Simulation summary

Calculations on Pb substituting for In (site 3 of 3) in In3GaO6 (R3) (1 in 12) with revPBE (remark: doubtful) yield a net spin moment of the cell of 0.481 μB and a largest spin moment on one atom of 0.115 μB.

With LDA, we obtain for a Cl atom occupying a S lattice site (Cl_S) in ordered InSe0.75S0.25 (No. 156) (1 in 4) (remark: doubtful: the moment doesn't fit the electron count, so bands are partly filled on this k-mesh) a net spin moment of the cell of 0.556 μB and a largest spin moment on one atom of 0.087 μB.

Calculations on a C atom occupying a N lattice site (C_N) (site 3 of 4) in ordered AlTa0.5Nb0.5N2O (No. 1) (1 in 12) with PBEsol yield a net spin moment of the cell of 1 μB and a largest spin moment on one atom of 0.349 μB.

With r2SCAN+D3(BJ), we obtain for a neutral Al interstitial in wurtzite AlN (P63mc) (under +1% of biaxial strain in the (0001) plane, 36-atom cell) (remark: doubtful) a net spin moment of the cell of 1 μB.

Calculations on a neutral Al-site vacancy (V_Al) (site 3 of 6) in Al6P5As (No. 156) (48-atom cell) with PBEsol (remark: doubtful: the moment doesn't fit the electron count, so bands are partly filled on this k-mesh) yield a net spin moment of the cell of 1.212 μB and a largest spin moment on one atom of 0.225 μB.

With HSE03, we obtain for a Sn atom occupying a Ga lattice site (Sn_Ga) (next to 1 Ga and 3 Se) in ordered GaSe0.5S0.5 (No. 187) (1 in 16) (remark: doubtful) a net spin moment of the cell of 0.489 μB and a largest spin moment on one atom of 0.027 μB.

With RPBE, we obtain for a neutral Al-on-Sb antisite (next to 3 Al and 1 Ga) in Ga2Al3As3Sb2 (P1) (30-atom cell) (remark: doubtful) a net spin moment of the cell of 0.147 μB and a largest spin moment on one atom of 0.012 μB.

Calculations on Zn substituting for Al (site 4 of 4) in Al4Se3S (P3m1) (1 in 16) with r2SCAN+D3(BJ)-ATM yield a net spin moment of the cell of 1 μB and a largest spin moment on one atom of 0.068 μB.

Calculations on an Al atom occupying a Si lattice site (Al_Si) (site 3 of 3) in SiO2 (No. 5) (1 in 8) with PBE yield a net spin moment of the cell of 1 μB and a largest spin moment on one atom of 0.146 μB.

With PBE, we obtain for a Sn atom occupying a Sc lattice site (Sn_Sc) in Sc2O3 (No. 167) (25% Sn) (remark: doubtful: the moment doesn't fit the electron count, so bands are partly filled on this k-mesh) a net spin moment of the cell of 0.683 μB and a largest spin moment on one atom of 0.180 μB.

With PBEsol, we obtain for neutral interstitial H (H_i) in Mg2TiSnO6 (No. 146) (40-atom cell) (remark: doubtful) a net spin moment of the cell of 0.007 μB and a largest spin moment on one atom of 0.003 μB.

With PBEsol, we obtain for P substituting for S (next to 1 Cd and 3 Mg) in Cd2MgS3 (P3m1) (1 in 12) a net spin moment of the cell of 0.994 μB and a largest spin moment on one atom of 0.249 μB.

Calculations on a Hf atom occupying a Ga lattice site (Hf_Ga) in ordered In0.75Ga0.25Sb (No. 215) (1 in 4) with PBEsol (remark: doubtful: the moment doesn't fit the electron count, so bands are partly filled on this k-mesh) yield a net spin moment of the cell of 0.581 μB and a largest spin moment on one atom of 0.193 μB.

With r2SCAN, we obtain for a P atom occupying a S lattice site (P_S) in antifluorite K2S (1 in 8) a net spin moment of the cell of 1.001 μB and a largest spin moment on one atom of 0.346 μB.

With PBEsol, we obtain for a Zr atom occupying a Sc lattice site (Zr_Sc) in ScAlO3 (No. 161) (25% Zr) a net spin moment of the cell of 1 μB and a largest spin moment on one atom of 0.234 μB.

With PBEsol, we obtain for Sb substituting for Te (site 4 of 4) in Cd3HgTe4 (R3m) (1 in 16) (remark: doubtful) a net spin moment of the cell of 0.471 μB and a largest spin moment on one atom of 0.059 μB.

Calculations on a neutral Ga-site vacancy (V_Ga) in GaAlO3 (No. 148) (40-atom cell) with r2SCAN yield a net spin moment of the cell of 3 μB and a largest spin moment on one atom of 0.585 μB.

Calculations on a neutral Si self-interstitial (Si_i) in open-framework Si (Si24) (No. 63) (36-atom cell) with RPBE yield a net spin moment of the cell of 0.001 μB and a largest spin moment on one atom of 0.000 μB.

Calculations on S substituting for P in CdPSe3 (R-3) (25% S) with r2SCAN+D3(BJ) (remark: doubtful: the moment doesn't fit the electron count, so bands are partly filled on this k-mesh) yield a net spin moment of the cell of 0.875 μB and a largest spin moment on one atom of 0.169 μB.

Calculations on neutral interstitial H (H_i) in Ga3V3N8 (No. 6) (28-atom cell) with PBEsol yield a net spin moment of the cell of 0.999 μB and a largest spin moment on one atom of 0.436 μB.

Calculations on a neutral Hf vacancy in alpha-NaFeO2-type SrHfN2 (R-3m) (28-atom cell) with PBEsol (remark: doubtful: the moment doesn't fit the electron count, so bands are partly filled on this k-mesh) yield a net spin moment of the cell of 3.267 μB and a largest spin moment on one atom of 0.265 μB.

With PBEsol, we obtain for a neutral Al vacancy in Ga3AlP4 (Pmm2) (32-atom cell) (remark: doubtful: the moment doesn't fit the electron count, so bands are partly filled on this k-mesh) a net spin moment of the cell of 1.887 μB and a largest spin moment on one atom of 0.153 μB.

With PBE, we obtain for a neutral Mg-site vacancy (V_Mg) in Mg3NH3 (No. 221) (56-atom cell) (remark: doubtful: the moment doesn't fit the electron count, so bands are partly filled on this k-mesh) a net spin moment of the cell of 1.429 μB and a largest spin moment on one atom of 0.277 μB.

With LDA, we obtain for a neutral Al-on-Bi antisite (site 2 of 2) in Bi2FeAlO6 (R3) (40-atom cell) (remark: not the ground state) a net spin moment of the cell of 20 μB and a largest spin moment on one atom of 4.084 μB.